Computed values

Within r²SCAN, Ni12Sb2Sn3 (space group I4mm) is found to have a formation energy of -0.1 eV per atom.
Within r²SCAN, Rb2BaCaF6 (space group P21) is found to have a formation energy of -3.6 eV per atom.